Computed values

Compound  Symmetry  Case  Theory  Remark  Result
cubic scandium nitride (2 1 1) surface  Fm-3m  15.6 Å slab cut with a step profile, in-plane cell lengths 6.36 and 7.79 Å, N lying 0.89 Å inward of the outermost atom  r2SCAN  may depend on the slab's thickness  Bader charge -1.74 e; shortest N-Sc distance 1.96 Å
cubic ordered Ga0.75Al0.25P  P-43m  substitutional Sb on the Ga site, chemically ordered alloy  r2SCAN  -  Bader charge of the Sb atom (defect charge +2) 0.88 e; Bader charge of the Sb atom (defect charge +1) 0.81 e; Bader charge of the Sb atom (defect charge 0) 0.75 e
amorphous In-Zn mixed oxide with a molar In-to-Zn ratio of 1:2  -  O atom (bonded to 2 In and 2 Zn; to 2 In and 3 Zn without the defect; 1.97 Å from the defect) at interstitial H (charge +1; as a hydroxyl; nearest metals Zn at 2.5 Å, Zn at 2.5 Å, Zn at 2.7 Å, Zn at 2.7 Å and In at 2.8 Å)  r2SCAN  such values missed their lab check; a learned potential made the glass  quadrupole coupling C_Q of ¹⁷O -2.12 MHz; field-gradient asymmetry η 0.79
gallium- and vanadium-doped TiO2 anatase (1 Ga and 1 V in place of titanium in 16 formula units)  -  lowest-energy configuration found, zero stress, space group P1, axes of the ideal anatase cell with a ≤ b  PBEsol  the same calculation in r2SCAN+rVV10 missed its lab check; the cell is polar, so this may be a frozen ferroelectric's response  soft-mode frequency along a 244 cm-1; soft-mode frequency along b 252 cm-1; soft-mode frequency along c 312 cm-1; soft-mode share of the ionic permittivity along a 0.50; soft-mode share of the ionic permittivity along b 0.35; soft-mode share of the ionic permittivity along c 0.10
orthorhombic (Pca2_1) Hf0.5Zr0.5O2(001) ferroelectric capacitor with Mo(110) electrodes at zero bias  -  8 cation planes thick, ordered alloy, bcc Mo strained to fit the film, abrupt single-domain model, polarization counted from cubic fluorite, with 1/2 O added and 1/2 H added for each outermost cation at its top interface, at the top electrode  PBEsol on r2SCAN+rVV10 geometries  the same calculation in r2SCAN+rVV10 missed its lab check; includes any change in the interface's bonding  change in the electron barrier on polarization switching (pointing away from the electrode minus toward it) 0.18 eV
the gas-phase silylation MoO2I2 + Si2Cl6 → MoO2(SiCl3)I + SiCl3I  -  -  PW6B95-D3(BJ)//ωB97X-D3(BJ)  not checked against measurements; a lower saddle may exist  activation enthalpy at 298 K (from separated reactants, singlet path) 201.8 kJ/mol
a bilayer of ZrSSe (Se-Zr-S from the bottom) on ZrS2 sliding from AbC AcB to AbC BaC stacking  -  sites lettered from the bottom, anions in capitals, strained to a common lattice  LDA  not checked against measurements  peak interlayer shear stress (out of AbC AcB stacking) 271 MPa
α-quartz SiO2(10-10) with 7.6 vicinal silanols per nm²  -  etch step (*O)3SiF + HF(g) + HF(g) → (*O)2SiF2 + *OH + HF(g) (HF breaking the Si-O back bond, with a second HF as the proton's relay), 1.31 nm² cell  HSE06-D3(BJ)//r2SCAN+rVV10  r2SCAN+rVV10 missed its lab check on barriers; a lower path may exist; the reference surface relaxed to a lower form  activation barrier (from the adsorbed state) 2.39 eV; transition-state energy (relative to the separated reactants) 1.16 eV; reverse barrier (from the adsorbed products) 1.20 eV
cubic zirconium nitride  Fm-3m  interstitial He atom, at 1 bar He, assuming no compound formation  RPBE on rescaled r2SCAN geometries  not checked against measurements  log10 of the solubility in He atoms per host atom (100 °C) -63.8; log10 of the solubility in He atoms per host atom (400 °C) -38.3; log10 of the solubility in He atoms per host atom (800 °C) -26.5
the aqueous cleavage of the Hf-O bond of Hf(OSiH3)2(OH)-OSiH3 (a cluster model of a silicate of Hf) by HF  -  3 further explicit waters, etchant at 1 mol/L, a path on which the metal first binds the new group  r2SCAN-D4/SMD//B3LYP-D4  this method missed its lab check; the change with temperature is unreliable; the metal has fewer neighbors than in many solids, so may react far more easily than its film; the metal may hold too few waters; ωB97M-V's barriers on metals are below measured ones; forms with a further bridge, which can be much lower, were left out  log10 of the Eyring rate per bond in s⁻¹ (80 °C, 1 mol/L of etchant) 3.8
amorphous Ga-Zn mixed oxide with a molar Ga-to-Zn ratio of 1:1  -  O atom (of a hydroxyl; neighbours Ga at 1.83 Å (which has 4 O), Zn at 2.00 Å (4 O); H at 1.035 Å; 1.04 Å from the defect) at interstitial H (charge +1; as a hydroxyl; nearest metals Ga at 2.3 Å, Zn at 2.3 Å, Ga at 2.4 Å, Ga at 2.6 Å and Zn at 2.8 Å), 1 eV line broadening, absolute energy scale set by the measured peak of ZnO  r2SCAN with half a core hole  such values missed their lab check; a learned potential made the glass  onset of the O K-edge absorption (where the cross-section reaches 0.25 Mb) 533.67 eV; centroid of the O K-edge absorption (over 528 to 548 eV) 540.46 eV; peak energy of the O K-edge absorption (1st of 3 peaks) 538.6 eV; peak energy of the O K-edge absorption (2nd of 3 peaks) 541.9 eV; peak energy of the O K-edge absorption (3rd of 3 peaks) 546.9 eV
the reaction Ir(cod)* → Ir(cyclo[CH2CH2CHCHCH2CHCHCH])* + H* on Ir(100)  -  cod: 1,5-cyclooctadiene  harmonic transition-state theory on rev-vdW-DF2  this method missed its lab check on barriers  log10 of the forward rate constant in s⁻¹ (200 °C) 4.3; log10 of the forward rate constant in s⁻¹ (300 °C) 5.8; log10 of the forward rate constant in s⁻¹ (400 °C) 6.9; log10 of the backward rate constant in s⁻¹ (300 °C, per site at unit coverages) 4.1
the gas-phase ion-pair formation e⁻ + MoOCl(OiPr) → MoO(OiPr)⁺ + Cl⁻ + e⁻  -  -  CCSD(T)//ωB97X-D3(BJ)  not checked against measurements; some of this molecule's thresholds have a large triples correction  thermochemical threshold energy at 0 K 8.32 eV
zinc oxide  -  substitutional Ag on the Zn site paired with substitutional N on the O site, charge +2, C1 but nearly Cs symmetry, local vibrational mode: the only one, mainly a stretch of O-N  RPBE at r2SCAN's lattice  its lab check passed, but had no case like this  harmonic wavenumber 1339 cm-1
orthorhombic dimolybdenum carbide  Pbcn  substitutional Rh on the C site, chemical potentials bounded by the elemental phases or spontaneous vacancy formation, competing compounds not considered  PBEsol on r2SCAN geometries  not checked against measurements  solution energy (Mo-rich, Rh from bulk Rh) 4.47 eV; solution energy (C-rich, Rh from bulk Rh) 5.08 eV
*BH2I → *BH2 + *I over Mo(111)  -  -  rev-vdW-DF2  not checked against measurements  reaction energy (each species adsorbed separately) -3.83 eV